Calculated properties

* diamond cubic Si in Fd-3m, interstitial osmium atom, charge +1, spin 1/2, about D2d symmetry, nucleus: Os with 10 Si at 2.45 to 2.75 Å, part of the defect and with the most spin: PBEsol on HSE06 geometries (remark: transition-metal guests' couplings missed their lab check; sensitive to the k-mesh; the orbital term is left out, and may be large; the isotropic part lacks core polarization) Os-189 anisotropic HFCC b (A∥ = a + 2b) 20.5 MHz